Calculated properties

We ran PBEsol on Pb2S6SnTi (Amm2) and found that its maximum first-shell Ti–neighbour separation r_max is 2.330 Å.

When C3Ta2Ti (Immm) (-0.5% biaxial strain in the (010) plane) is calculated with PBE, the maximum first-shell Ti–neighbour separation r_max is 2.222 Å and the strain perpendicular to the (010) plane is 0.168 %.

We ran PBE on NbTi3O8 (C222) and found that its maximum first-shell Ti–neighbour separation r_max is 2.017 Å.

When MoTi (Cmmm) is calculated with PBE, the maximum first-shell Ti–neighbour separation r_max is 3.178 Å.

We ran PBE on O8Sn3Ti (Immm) (-4.5% uniaxial strain along [100]) and found that its maximum first-shell Ti–neighbour separation r_max is 2.049 Å and its mean transverse strain ε_trans is 1.628 %.

When NbO6SbTi (P-1) (+0.5% biaxial strain in the (001) plane) is calculated with r²SCAN, the maximum first-shell Ti–neighbour separation r_max is 2.200 Å and the strain perpendicular to the (001) plane is -0.352 %.

When C6Ta5Ti (C2/m) (-1.2% biaxial strain in the (001) plane) is calculated with PBEsol, the maximum first-shell Ti–neighbour separation r_max is 2.190 Å and the strain perpendicular to the (001) plane is 0.803 %.

When ZrTiO4 (Cmmm) (+1% biaxial strain in the (001) plane) is calculated with PBEsol, the maximum first-shell Ti–neighbour separation r_max is 1.992 Å and the strain perpendicular to the (001) plane is -0.647 %.

We ran PBEsol on O4TiW (Cmmm) (+3% uniaxial strain along [010]) and found that its maximum first-shell Ti–neighbour separation r_max is 2.061 Å and its mean transverse strain ε_trans is -0.480 %.

We ran r²SCAN on HfZrTi2Se8 (C222) (-0.75% biaxial strain in the (010) plane) and found that its maximum first-shell Ti–neighbour separation r_max is 2.591 Å and its strain perpendicular to the (010) plane is 0.720 %.

We ran PBE on S8SnTiZr2 (C2/m) (+2.4% biaxial strain in the (100) plane) and found that its maximum first-shell Ti–neighbour separation r_max is 2.472 Å and its strain perpendicular to the (100) plane is -2.270 %.

We ran PBE on Zr2Ti3N5 (C2/m) (-0.75% biaxial strain in the (001) plane) and found that its maximum first-shell Ti–neighbour separation r_max is 2.214 Å and its strain perpendicular to the (001) plane is 0.462 %.

When HfO6Sr2Ti (Pmm2) (+0.75% uniaxial strain along [100]) is calculated with PBEsol, the maximum first-shell Ti–neighbour separation r_max is 2.212 Å and the mean transverse strain ε_trans is -0.179 %.

When ordered Hf0.25Ti0.75O2 (C222) (+3% biaxial strain in the (010) plane) is calculated with PBEsol, the maximum first-shell Ti–neighbour separation r_max is 2.015 Å and the strain perpendicular to the (010) plane is -3.874 %.

We ran PBEsol on BaCaO6Ti2 (Pm) (at 8 GPa) and found that its maximum first-shell Ti–neighbour separation r_max is 2.014 Å and its change in cell volume is -4.661 %.

We ran PBEsol on TaTi3Si4 (Pmmm) and found that its maximum first-shell Ti–neighbour separation r_max is 2.892 Å.

We ran LDA on titania(B) (C2/m) (+3% biaxial strain in the (001) plane) and found that its maximum first-shell Ti–neighbour separation r_max is 2.133 Å and its strain perpendicular to the (001) plane is -2.031 %.

We ran PBE on lithium orthotitanate (Li4TiO4) (Cmcm) (+0.5% uniaxial strain along [001]) and found that its maximum first-shell Ti–neighbour separation r_max is 1.842 Å and its mean transverse strain ε_trans is -0.149 %.

We ran PBEsol on O6Pb2SnTi (Amm2) (+0.5% biaxial strain in the (001) plane) and found that its maximum first-shell Ti–neighbour separation r_max is 2.219 Å and its strain perpendicular to the (001) plane is -0.737 %.

When Ba3ZrTi2O9 (Pmm2) is calculated with PBEsol, the maximum first-shell Ti–neighbour separation r_max is 2.033 Å.

When AlCuTi2 (Cmmm) (+2.4% uniaxial strain along [100]) is calculated with r²SCAN, the maximum first-shell Ti–neighbour separation r_max is 2.868 Å and the mean transverse strain ε_trans is -0.854 %.

When HfS8Ti2V (Pmmm) (-1% biaxial strain in the (100) plane) is calculated with PBE, the maximum first-shell Ti–neighbour separation r_max is 2.577 Å and the strain perpendicular to the (100) plane is 1.039 %.

When ordered Hf0.5Ti0.5Si (Pmn21) (-2.25% biaxial strain in the (001) plane) is calculated with PBE, the maximum first-shell Ti–neighbour separation r_max is 2.790 Å and the strain perpendicular to the (001) plane is 1.236 %.

We ran PBE on Zr2TiVSi4 (Pmmm) and found that its maximum first-shell Ti–neighbour separation r_max is 2.933 Å.